electron-induced dipolar dissociation of gaseous HfCl4(PH3) into Cl⁻ and HfCl3(PH3)⁺ by B2GP-PLYP-D3(BJ)//ωB97X-D3(BJ) (remark: not checked against measurements) -> thermochemical threshold energy at 0 K 7.68 eV